DFT results

Formula; Space group; Functional; Mean net atomic charge of Y from Bader analysis [e]; Mean net atomic charge of Ni from Bader analysis [e]; Mean net atomic charge of Pd from Bader analysis [e]
Pd₃NiY₄; No. 6; r²SCAN; 1.60; -1.44; -1.66